Simulation summary

initially bare rutile TiO2(110), after adsorbing 2.6 HCl per nm², reaction HCl(g) → HCl(surface, split or whole), 1.15 nm² cell by RPBE//r²SCAN+rVV10 (remark: not checked against measurements; sensitive to the slab's thickness) => mean reaction energy between zero coverage and this coverage -0.53 eV, mean energy change of the reaction on going from 1.7 nm⁻² to this coverage -0.27 eV
Si(111) terminated with 1 ML Cl (one per top Si atom) and carrying an extra 3.5 Cl/nm², reaction 1/2 Cl2(g) → Cl(surface), 1.15 nm² cell by RPBE//r²SCAN+rVV10 (remark: r2SCAN+rVV10 missed its lab check on metals; a rebuilt layer, which a real surface needn't reach) => mean reaction energy between zero coverage and this coverage -0.45 eV, mean energy change of the reaction on going from 1.7 nm⁻² to this coverage -1.02 eV
germanium (100) surface, initially bare with p(2×2) buckled dimers, with 1.6 × 10¹⁴ F atoms/cm² adsorbed, reaction F(g) → F(surface), 1.28 nm² cell by r²SCAN+rVV10 (remark: this method missed its lab check on metals) => mean reaction energy between zero coverage and this coverage -4.67 eV
F adsorbed on clean NiAl(110), coverage 13.0 nm⁻², reaction F(g) → F(surface), 0.92 nm² cell by rev-vdW-DF2//r²SCAN+rVV10 (remark: r2SCAN+rVV10 missed its lab check; a rebuilt layer, which a real surface needn't reach) => mean reaction energy between zero coverage and this coverage -5.45 eV
H-adsorbed Ru(0001) (θ = 11.9 H/nm², initially adsorbate-free surface), reaction H(g) → H(surface), 0.76 nm² cell by RPBE//r²SCAN+rVV10 (remark: r2SCAN+rVV10 missed its lab check) => mean reaction energy between zero coverage and this coverage -2.70 eV
initially bare Cu(110), after adsorbing 1.4 F per nm², reaction F(g) → F(surface), 0.72 nm² cell by r²SCAN+rVV10 (remark: this method missed its lab check) => mean reaction energy between zero coverage and this coverage -4.33 eV
Cl-adsorbed Ir(111) (θ = 3.9 Cl/nm², initially adsorbate-free surface), reaction 1/2 Cl2(g) → Cl(surface), 0.76 nm² cell by rev-vdW-DF2//r²SCAN+rVV10 (remark: r2SCAN+rVV10 missed its lab check) => mean reaction energy between zero coverage and this coverage -1.71 eV, mean energy change of the reaction on going from 1.3 nm⁻² to this coverage -1.67 eV
Br adsorbed on clean TiN(100), coverage 1.4 nm⁻², reaction Br(g) → Br(surface), 0.71 nm² cell by RPBE//r²SCAN+rVV10 (remark: not checked against measurements) => mean reaction energy between zero coverage and this coverage -3.04 eV
I-adsorbed Pt(111) (θ = 7.5 I/nm², initially adsorbate-free surface), reaction HI(g) → I(surface) + 1/2 H2(g), 0.80 nm² cell by r²SCAN+rVV10 (remark: this method missed its lab check; a rebuilt layer, which a real surface needn't reach; r2SCAN+rVV10's magnetism here may be an artefact) => mean reaction energy between zero coverage and this coverage -1.38 eV
Si0.5Ge0.5(100)-(2×1):Cl surface (one Cl on each dimer atom) with 13.1 O per nm² then adsorbed, reaction 1/2 O2(g) → O(surface), 1.23 nm² cell by HSE06//r²SCAN+rVV10 (remark: r2SCAN+rVV10 missed its lab check on metals; a rebuilt layer, which a real surface needn't reach; one random arrangement of the alloy) => mean reaction energy between zero coverage and this coverage -3.68 eV, mean energy change of the reaction on going from 6.5 nm⁻² to this coverage -3.70 eV
initially bare wurtzite ZnO(10-10) after O → 2 Br substitution of 3.0 O per nm², reaction O(surface) + Br2(g) → 2 Br(surface) + 1/2 O2(g), 1.34 nm² cell by RPBE//r²SCAN+rVV10 (remark: not checked against measurements; a rebuilt layer, which a real surface needn't reach) => mean reaction energy between zero coverage and this coverage -0.59 eV
O-adsorbed Al(111) (θ = 29.0 O/nm², initially adsorbate-free surface), reaction 1/2 O2(g) → O(surface), 0.83 nm² cell by RPBE//r²SCAN+rVV10 (remark: r2SCAN+rVV10 missed its lab check; a rebuilt layer, which a real surface needn't reach) => mean reaction energy between zero coverage and this coverage -4.29 eV, mean energy change of the reaction on going from 21.8 nm⁻² to this coverage -4.31 eV
4H-SiC(0001), with one OH on each top Si atom, after replacing 12.2 OH per nm² by F, reaction OH(surface) + 1/2 F2(g) → F(surface) + 1/2 O2(g) + 1/2 H2(g), 0.98 nm² cell by rev-vdW-DF2//r²SCAN+rVV10 (remark: r2SCAN+rVV10 missed its lab check on metals; a rebuilt layer, which a real surface needn't reach; on the hexagonally stacked one of this polytype's two terraces; the starting surface has a lower form) => mean reaction energy between zero coverage and this coverage -0.50 eV
bare HfO2(001) (monoclinic, rearranged, 2.8 O replaced per nm², 2 F added per O removed), reaction O(surface) + 2 HF(g) → 2 F(surface) + H2O(g), 1.05 nm² cell by RPBE//r²SCAN+rVV10 (remark: not checked against measurements) => mean reaction energy between zero coverage and this coverage -2.13 eV, mean energy change of the reaction on going from 0.9 nm⁻² to this coverage -1.95 eV
Cl-adsorbed Mo(110) (θ = 7.2 Cl/nm², initially adsorbate-free surface), reaction 1/2 Cl2(g) → Cl(surface), 0.84 nm² cell by rev-vdW-DF2//r²SCAN+rVV10 (remark: r2SCAN+rVV10 missed its lab check) => mean reaction energy between zero coverage and this coverage -2.89 eV, mean energy change of the reaction on going from 4.8 nm⁻² to this coverage -2.64 eV
F adsorbed on clean RuAl(110), coverage 1.0 nm⁻², reaction F(g) → F(surface), 1.00 nm² cell by RPBE//r²SCAN+rVV10 (remark: r2SCAN+rVV10 missed its lab check; r2SCAN+rVV10's magnetism here may be an artefact) => mean reaction energy between zero coverage and this coverage -4.09 eV
AlN (0001) face bearing NH3 on one in four first-layer Al atoms and NH2 on all the others, once Cl has displaced 9.0 NH2/nm², reaction NH2(surface) + HCl(g) → Cl(surface) + NH3(g), 1.00 nm² cell by RPBE//r²SCAN+rVV10 (remark: not checked against measurements; the polar slab has an unscreened field) => mean reaction energy between zero coverage and this coverage -0.64 eV, mean energy change of the reaction on going from 6.0 nm⁻² to this coverage -0.10 eV
fluorine-terminated MgO(111) slab with 13.1 bridging F per nm², modified by substituting 2 F for each of 2.2 O atoms per nm², reaction O(surface) + 2 HF(g) → 2 F(surface) + H2O(g), 0.92 nm² cell by r²SCAN+rVV10 (remark: not checked against measurements; a rebuilt layer, which a real surface needn't reach) => mean reaction energy between zero coverage and this coverage -0.81 eV, mean energy change of the reaction on going from 1.1 nm⁻² to this coverage -1.51 eV
previously adsorbate-free (110) face of rutile-structure SnO2 in which 2 chlorine atoms take the place of each of 1.6 oxygen atoms per nm², reaction O(surface) + Cl2(g) → 2 Cl(surface) + 1/2 O2(g), 1.29 nm² cell by HSE06//r²SCAN+rVV10 (remark: not checked against measurements; sensitive to the slab's thickness) => mean reaction energy between zero coverage and this coverage -1.39 eV
Br-adsorbed Ag(100) (θ = 3.0 Br/nm², initially adsorbate-free surface), reaction HBr(g) → Br(surface) + 1/2 H2(g), 1.33 nm² cell by rev-vdW-DF2//r²SCAN+rVV10 (remark: r2SCAN+rVV10 missed its lab check) => mean reaction energy between zero coverage and this coverage -1.30 eV
hydroxylated α-Al2O3(0001), with 15.3 bridging OH per nm², after adsorbing 0.7 HCl per nm², reaction HCl(g) → HCl(surface, split or whole), 1.37 nm² cell by r²SCAN+rVV10 (remark: not checked against measurements) => mean reaction energy between zero coverage and this coverage -1.04 eV
initially bare monoclinic ZrO2(-111), after replacing 6.8 O per nm² by 2 F each, reaction O(surface) + 2 HF(g) → 2 F(surface) + H2O(g), 1.33 nm² cell by rev-vdW-DF2//r²SCAN+rVV10 (remark: not checked against measurements) => mean reaction energy between zero coverage and this coverage -1.66 eV, mean energy change of the reaction on going from 5.3 nm⁻² to this coverage -1.18 eV
monolayer MoS2, after adsorbing 0.7 O per nm², reaction 1/2 O2(g) → O(surface), 1.40 nm² cell by rev-vdW-DF2//r²SCAN+rVV10 (remark: not checked against measurements) => mean reaction energy between zero coverage and this coverage -0.55 eV
α-cristobalite SiO2(101) slab with 4.9 surface F per nm² plus 2 F in place of each of 1.2 O per nm², reaction O(surface) + 2 HF(g) → 2 F(surface) + H2O(g), 1.63 nm² cell by rev-vdW-DF2//r²SCAN+rVV10 (remark: not checked against measurements) => mean reaction energy between zero coverage and this coverage -0.75 eV, mean energy change of the reaction on going from 0.6 nm⁻² to this coverage -0.79 eV
HCl/GaN(10-10) (4.1 molecules nm⁻² adsorbed on the clean surface), reaction HCl(g) → HCl(surface, split or whole), 0.99 nm² cell by HSE06//r²SCAN+rVV10 (remark: not checked against measurements) => mean reaction energy between zero coverage and this coverage -3.01 eV, mean energy change of the reaction on going from 3.0 nm⁻² to this coverage -3.07 eV
rearranged form of bare β-Si3N4(0001), after replacing 2 N by 3 O at 1.3 places per nm², reaction 2 N(surface) + 3/2 O2(g) → 3 O(surface) + N2(g), 1.50 nm² cell by rev-vdW-DF2//r²SCAN+rVV10 (remark: not checked against measurements; a rebuilt layer, which a real surface needn't reach; its edge-sharing tetrahedra may be unusually reactive) => mean reaction energy between zero coverage and this coverage -10.30 eV
originally adsorbate-free amorphous InGaZnO4 following an uptake of 0.9 HCl per nm², reaction HCl(g) → HCl(surface, split or whole), 1.16 nm² cell by HSE06//r²SCAN+rVV10 (remark: not checked against measurements; one patch of a glass that a learned potential made) => mean reaction energy between zero coverage and this coverage -2.36 eV
initially bare bixbyite Y2O3(111), after replacing 1.5 O per nm² by 2 Cl each, reaction O(surface) + Cl2(g) → 2 Cl(surface) + 1/2 O2(g), 1.94 nm² cell by rev-vdW-DF2//r²SCAN+rVV10 (remark: not checked against measurements) => mean reaction energy between zero coverage and this coverage -2.73 eV
F adsorbed on clean InP(110), coverage 10.9 nm⁻², reaction 1/2 F2(g) → F(surface), 1.47 nm² cell by HSE06//r²SCAN+rVV10 (remark: r2SCAN+rVV10 missed its lab check on metals; a rebuilt layer, which a real surface needn't reach) => mean reaction energy between zero coverage and this coverage -3.37 eV, mean energy change of the reaction on going from 8.2 nm⁻² to this coverage -3.48 eV